Computed values

formula; space group; theory; result; experiment
Ir4TaSc3; I4/mmm; r2SCAN; "N(E_F) with SOC 0.59 per eV per atom; atomisation energy per atom including spin-orbit effects 6.56 eV per atom"; -
Ba3Sb2; R-3c; r2SCAN+rVV10; ΔE_f -1.19 eV per atom; Ba3Sb2 (phase not stated): formation enthalpy -175 kcal/mol, or -1.518 eV/atom (298 K)
ZnAgKS2; Cmme; r2SCAN+rVV10; "average Bader volume of K 22.6 Å^3; average Bader volume of Ag 22.6 Å^3; average Bader volume of Zn 12.5 Å^3; average Bader volume of S 29.9 Å^3"; -
Au3PtLa2Ge4; P-4m2; r2SCAN; "average QTAIM charge of La 1.66 e; average QTAIM charge of Pt -0.99 e; average QTAIM charge of Au -0.94 e; average QTAIM charge of Ge 0.13 e"; -
Zn2CaRb3F9; P-3m1; r2SCAN; "Pugh's ductility index (B/G) 2.03; longitudinal elastic wave velocity (v_l) 5.19 km/s; transverse wave speed c_T 2.83 km/s; Debye velocity 3.15 km/s; θ_D 381 K; amorphous limit of the lattice thermal conductivity 0.99 W/mK"; -
Lu2GeBr2; R-3m; HSE06; "calculated smallest direct gap 1.10 eV; calculated band-gap energy (incl. SOC) 0.47 eV"; -
Ga3AgHf2; Cm; r2SCAN; "Ag–Ga nearest-neighbor distance 2.50 Å; distance between nearest gallium atoms 2.50 Å; Hf–Ga nearest-neighbor distance 2.84 Å"; -
C12H4Cl3O5S5; P-1; r2SCAN+rVV10; calculated smallest direct gap 0.49 eV; -
barite-type RbClO4; -; r2SCAN with spin–orbit coupling; "spin-splitting energy ΔE (VB) 0.00 meV; k-linear spin-splitting coefficient of the valence band 0.00 eV Å; magnitude of the conduction-band spin splitting 0.00 meV; conduction band spin splitting parameter α_c 0.00 eV Å"; -
NiC2N4H2; Pnnm; r2SCAN; "electron effective mass m_e* along the c direction 2.0 m0; m_e* along a 3.5 m0; electron effective mass m_e* along the b direction 8.0 m0"; -
X1-Tm2SiO5; -; r2SCAN shifted to the HSE06 gap; "long-wavelength refractive index 1.81; ion-clamped dielectric constant 3.27; refractive index n (λ = 589 nm) 1.83; optical anisotropy Δn in the long-wavelength limit 0.019; birefringence value (Δn) at λ = 589 nm 0.021; Abbe value 62"; -
Pd3PtIn2; Cmmm; r2SCAN; "Im ε_inter at ħω = 3 eV 11; Im ε_inter at ħω = 5 eV 7.3"; -
Tb5Ru19P12; P-62m; r2SCAN; bulk modulus B_0 224 GPa; -
C12H20N10O6Zn; P-1; r2SCAN+rVV10; "stiffness coefficient c11 21.6 GPa; stiffness coefficient c12 19.0 GPa; stiffness coefficient c13 18.9 GPa; stiffness coefficient c22 62.3 GPa; stiffness coefficient c23 39.2 GPa; stiffness coefficient c33 68.0 GPa"; -
LaZn2As2; P-3m1; r2SCAN; "electric field gradient V_zz at La -0.40 ×10²¹ V/m²; EFG asymmetry (La) 0.00; modulus of the lanthanum nuclear quadrupole coupling e²Qq/h 2.02 MHz; highest NQR transition frequency for La 0.432 MHz; electric field gradient V_zz at Zn -0.20 ×10²¹ V/m²; EFG asymmetry (Zn) 0.00"; -
KAcC2N4; I422; r2SCAN; r2SCAN band gap before spin-orbit correction 3.79 eV; -
K2Co(H2P2O7)2·2H2O; P-1; r2SCAN+U; hole mass m_h at 14° off the b-axis 46 m0; -
BiAg3; P6_3/mmc; r2SCAN; "electron occupation of the 4d subshell per silver atom 9.9; occupied Ag 4d band center relative to the Fermi level -4.88 eV; electron occupation of the 6s subshell per bismuth atom 1.9; occupied Bi 6s band center relative to the Fermi level -11.11 eV; electron occupation of the 6p subshell per bismuth atom 3.8; occupied Bi 6p band center relative to the Fermi level -3.16 eV"; -
Al7Ag3; P-1; r2SCAN; "reflectance dip wavelength 440 nm; reflectance at the dip minimum 78 %"; -
Hf2ZrCo3; Cmmm; r2SCAN; "CIELAB lightness L* 72; color coordinate a* 2; b* -6; CIE 1976 a,b chroma 6"; -
NiCoLaAs2; P4/nmm; r2SCAN; "magnetic moment at the La site -0.03 μB; magnetic moment at the Co site 1.11 μB"; -
Ru4Al3P; Pmmm; r2SCAN; "R at λ = 450 nm 45 %; R at λ = 550 nm 37 %; R at λ = 633 nm 31 %; R at λ = 650 nm 30 %"; -
Al4CoLa; Pmma; r2SCAN; "electron occupation of the 3p subshell per aluminum atom 2.1; occupied Al 3p band center relative to the Fermi level -3.62 eV"; -
K2IBr; R-3m; r2SCAN+rVV10; ΔE_f -1.83 eV per atom; -